Calculated properties

| Compound | System | Functional | Remark | Reaction energy (final less initial state) [eV] |
|---|---|---|---|---|
| Si_3≡Si• near SiO2 on Si0.75Ge0.25(001) strained to the Si lattice | 0.8 Å into the Si0.75Ge0.25 from interface 2, total charge -1, reaction: Si-H + H in a bond of the channel → bare Si + H2 | hybrid DFT (HSE06) | one path at one site in one model; the bonds that change differ from those named; the reactants have a lower arrangement; the products have a lower arrangement; this method missed its lab check | 0.38 |
| regular Si-O bond near the interface of SiO2 on Si(001) | 0.7 Å into the amorphous SiO2 from interface 1, total charge 0, reaction: among the atoms of Si-O + H2O, a step that breaks O-H and forms Si-O and O-H | DFT (r2SCAN) | one path at one site in one model; the reactants have a lower arrangement; not checked against measurements | 0.77 |
| germanium dangling bond back-bonded to three germanium atoms near the interface of GeO2 with Ge(001) | 1.5 Å into the Ge from interface 2, total charge 0, reaction: Ge• + H2O → Ge-OH + H | HISS | one path at one site in one model; the released atom ends up bonded, not free; an end point may not be fully relaxed; the path dips below its end; not checked against measurements | 1.04 |
| a regular Ga-O bond near the interface of amorphous Al2O3 on amorphous InGaZnO4 | 2.3 Å into the amorphous InGaZnO4 from interface 1, total charge 0, reaction: among the atoms of Ga-O + HF, a step that breaks Ga-O and O-H and forms O-H | HISS | one path at one site in one model; not checked against measurements | -0.34 |